Computed values

Formula  Space group  Case  experiment  Theory  Work function φ [eV]
trigonal ordered ZrNi2In0.5Ga0.5  P-3m1, #164  (10-10) surface plane, film thickness 10.8 Å  -  HSE06  3.7
cubic Mo  Pm-3n, #223  (001) surface plane, film thickness 3.1 Å  Mo (Im-3m): work function = 4.5 eV (single crystal, (001) face, thermionic emission)  HSE06  4.2
tetragonal strontium tin phosphide Sr4SnP  P4/mmm, #123  (101) surface plane, film thickness 8.7 Å  -  PBEsol  2.0
Sc3TeSe  P21/m  (010) surface, 3.9 Å film  -  TASK  2.5
La2PtPd2  Immm  (001) surface, 8.0 Å film  -  HSE06  2.2
tetragonal Zr-Pd-Al compound ZrPd2Al5  I4/mmm, #139  (100) surface plane, film thickness 8.2 Å  -  r²SCAN+D3(BJ)-ATM  4.5
Cu3Au-type Mn3Sb  -  (111) surface plane, film thickness 8.7 Å  -  LDA+SOC  4.5
monoclinic Mn-Ni-Ga compound MnNi3Ga  C2/c, #15  (110) surface plane, film thickness 7.8 Å  -  LDA  4.7